{"formula": "V3WCo2Ge3", "sg": "Amm2", "xc": "SevenNet-l3i5 (machine-learned potential)", "remark": "doubtful: it relaxed to a cell whose proportions differ from the given one's by over 8%", "shear modulus (VRH average) [GPa]": 38.42, "Young's modulus E in the Hill approximation [GPa]": 108.1, "ν_VRH": 0.407, "polycrystalline P-wave velocity [km/s]": 5.216, "transverse elastic wave velocity in the polycrystal [km/s]": 2.061, "θD^el [K]": 290.5}
{"formula": "WAlSe4", "sg": "Cmmm", "xc": "BEEF-vdW", "remark": "without LO-TO splitting", "highest phonon wavenumber at q = 0 (without LO–TO splitting) [cm^-1]": 341}